Computed values

With r2SCAN+rVV10, we obtain for GeH₄ on pristine freestanding graphene (molecularly adsorbed at 0.77 per nm²) a shortest non-bonded adsorbate Ge to surface C distance of 3.48 Å and a largest change in germanium-hydrogen bond length on adsorption of 0.003 Å.